Simulation summary

| crystal | system | functional | remark | ¹⁷O quadrupolar coupling constant C_Q [MHz] |
|---|---|---|---|---|
| amorphous InGaZnO4 generated with a cooling rate of 3 K/ps | O atom (bonded to 1 Ga and 2 Zn; 3.48 Å from the defect) at interstitial H (charge -1; as a hydroxyl; nearest metals Ga at 2.4 Å, Zn at 2.5 Å, Ga at 2.5 Å, Zn at 2.7 Å and Zn at 2.8 Å) | LAK on r²SCAN geometries | such values missed their lab check; a learned potential made the glass; it may ionize in a larger cell; metals trap two of the electrons, and in HSE06 such forms are almost never as stable as charge +1; includes a lasting rearrangement of the glass | 3.78 |